Calculated properties

NF$_{3}$ adsorbed on the bare (111) facet of Al, coverage 0.91 per nm², reacted: split into N (on Al) and 3 × F (on Al), 3 F-N bonds opened | vdW-DF2 (remark: the same calculation in r2SCAN+rVV10 missed its lab check; the product may have another structure in this method; other products may be lower) | adsorption energy of the reacted state relative to the gas-phase molecule (negative if exothermic): -14.98 eV
SiH$_{2}$Cl$_{2}$/m-ZrO$_{2}$(001) (clean surface), coverage 0.93 per nm², reacted: split into SiH2 (on O and Zr) and 2 × Cl (on Zr), 2 Si-Cl bonds opened | HSE06-D3//r2SCAN+rVV10 (remark: not checked against measurements; the surface is metastable, as it has a lower form; other products may be lower) | adsorption energy of the reacted state relative to the gas-phase molecule (negative if exothermic): -4.06 eV